DFT results

ordered Si0.5Ge0.5 (R-3m, No. 166), (11-20) facet, 3.9 Å thick hydrogen-passivated film by DFT-PBE -> theoretical Eg (direct) 2.185 eV
Li2CaAg3 intermetallic (P-3m1, No. 164) by DFT-PBE (remark: doubtful: the cell and its end members may not have kept one structure) -> energy relative to the composition-weighted average of LiAg and CaAg in their Pm-3m forms 25.51 meV atom⁻¹
ordered ZnS0.5Se0.5 (R3m, No. 160), (11-20) facet, thickness t = 4.0 Å by DFT-PBE -> EA 3.4 eV
ordered Hf0.75Zr0.25C (R-3m, No. 166), neutral Hf vacancy defect (site 1 of 2), simulation box of 32 atoms by DFT-PBE -> DOS within ~0.4 eV of EF 0.300 states/eV per atom
AuSb2 (Pa-3), (001) surface, 10.2 Å film by DFT-PBEsol (remark: doubtful: it includes the strain energy of another functional's geometry) -> E_surf 0.6 J m-2
Hf2 S3 Se3 Zr1 (P3m1, No. 156) by DFT-HSE06 -> theoretical widest gap in the density of states around EF 0.788 eV, theoretical E_gap (HOMO-LUMO) 0.788 eV
NiCu6 intermetallic, thin (001)-oriented layer, roughly 8 Å in thickness, a {311} face of the cubic parent, outermost copper substituted with ruthenium by DFT-PBEsol -> work function Φ 4.9 eV
Co2IrNiSi4 (cobalt iridium nickel silicide) (Pm, No. 6) by DFT-PBEsol -> average volume per atom 12 Å³/atom
MoAl12 (Im-3), (001) surface, 11.4 Å film by DFT-PBE -> theoretical band-gap energy 0.0 eV
Ga1 In3 S2 Se2 (P3m1, No. 156), Cd replacing In (next to 1 In and 3 S), site fraction 1/12 by PBE+D3(BJ) (remark: doubtful: the moment doesn't fit the electron count, so bands are partly filled on this k-mesh) -> theoretical widest gap in the density of states around EF 0.307 eV, theoretical E_gap (HOMO-LUMO) 0.000 eV
CdInAlO4 (cadmium indium aluminum oxide) (R3m, No. 160), (11-20) facet, thickness t = 6.7 Å by DFT-HSE06 -> VBM depth below vacuum 7.1 eV
MgZn4SeTe4 (Imm2), (100) surface, 4.4 Å film by DFT-PBE -> average nearest-neighbour interatomic distance 2.561 Å, height difference between the highest and lowest nuclei in the film 3.390 Å, shortest interatomic contact 2.397 Å
ordered W0.5Mo0.5O3 (Pc, No. 7), Ta replacing W, site fraction 1/4 by r2SCAN+rVV10 (remark: doubtful: the moment doesn't fit the electron count, so bands are partly filled on this k-mesh) -> net spin magnetisation per cell 0.556 μB, largest atomic spin magnetic moment 0.066 μB
ordered PtS0.25Se1.75 (Pm, No. 6), two-dimensional (2D) nanosheet, 2-layer by r2SCAN+D3(BJ) -> cleavage energy 0.5 J m-2
VMo3Te4S4 (Pm) by r2SCAN+D3(BJ) -> DOS within ~0.4 eV of EF 0.353 states/eV per atom, energy relative to the composition-weighted average of VMo3Te8 and VMo3S8 in their Pm forms -17.42 meV atom⁻¹
TaNbN (tantalum niobium nitride) (P4/nmm, No. 129), (100) facet, thickness t = 6.3 Å by DFT-r2SCAN (remark: doubtful: it includes the strain energy of another functional's geometry) -> E_surf 2.5 J m-2